Calculated properties

With vdW-DF3-opt2, we obtain for Ba₃Al₂C₃ in P6̄2m a volume of 20.7 Å³ per atom.
With rev-vdW-DF2, we obtain for TlBa₂BiAsF₅ in P3m1 a volume of 23.9 Å³ per atom.
With r2SCAN, we obtain for Lu₂PdC₃ in P4/nmm a volume of 14.5 Å³ per atom.
With r2SCAN, we obtain for BaLaNbVO6 in C2/m a volume of 13.1 Å³ per atom.